Simulation summary

Crystal  Symmetry  Theory  Computed energy band gap [eV]
AlRhO$_3$  R3c  TASK  2.10
LiCuZnTe$_2$  R3m  HSE06  1.65
AgB$_3$O$_5$  P2$_1$2$_1$2$_1$  DD-r2SCANH with spin-orbit coupling  7.10
CsBa3Ir6O19  R3  r2SCAN  0.00